{"compound": "monoclinic ScPO4", "space_group": "P21/c", "method": "r²SCAN", "formation enthalpy [eV/atom]": -2.75}